DFT results

## gaseous Ru(C2H4)(CO), name: carbonyl(ethylene)ruthenium
ωB97M-V without VV10//ωB97X-D3(BJ) results
remark: not checked against measurements; a ground state's spin is unsure
average static electronic dipole polarizability: 11.2 Å³

## gaseous MoO2I2, name: diiododioxomolybdenum
ωB97M-V without VV10//ωB97X-D3(BJ) results
remark: not checked against measurements
average static electronic dipole polarizability: 17.2 Å³

## gaseous GeMe3(CF3), name: trimethyl(trifluoromethyl)germane
ωB97M-V without VV10//ωB97X-D3(BJ) results
remark: not checked against measurements
average static electronic dipole polarizability: 12.4 Å³

## gaseous ReF, name: rhenium monofluoride
ωB97M-V without VV10//ωB97X-D3(BJ) results
remark: not checked against measurements; a ground state's spin is unsure
average static electronic dipole polarizability: 8.50 Å³

## gaseous GeCl2(NCMe), name: (acetonitrile)dichlorogermanium
ωB97M-V without VV10//ωB97X-D3(BJ) results
remark: not checked against measurements
average static electronic dipole polarizability: 13.9 Å³

## gaseous RuOF2, name: difluorooxoruthenium
ωB97M-V without VV10//ωB97X-D3(BJ) results
remark: not checked against measurements
average static electronic dipole polarizability: 5.57 Å³

## gaseous Pt(PF3)4, name: tetrakis(trifluorophosphine)platinum
ωB97M-V without VV10//ωB97X-D3(BJ) results
remark: not checked against measurements
average static electronic dipole polarizability: 19.6 Å³

## gaseous AlH2(OtBu), name: (tert-butoxo)dihydridoaluminium
ωB97M-V without VV10//ωB97X-D3(BJ) results
remark: not checked against measurements
average static electronic dipole polarizability: 12.2 Å³

## gaseous HCOF, name: formyl fluoride
ωB97M-V without VV10//ωB97X-D3(BJ) results
remark: not checked against measurements
average static electronic dipole polarizability: 2.71 Å³

## gaseous Sn(NMe2)4, name: tetrakis(dimethylamido)tin (TDMASn)
ωB97M-V without VV10//ωB97X-D3(BJ) results
remark: not checked against measurements
average static electronic dipole polarizability: 25.7 Å³

## gaseous ZnMe(NHMe), name: methyl(methylamido)zinc
ωB97M-V without VV10//ωB97X-D3(BJ) results
remark: not checked against measurements
average static electronic dipole polarizability: 9.09 Å³

## gaseous IrF2(NH2), name: amidodifluoroiridium
ωB97M-V without VV10//ωB97X-D3(BJ) results
remark: not checked against measurements
average static electronic dipole polarizability: 7.08 Å³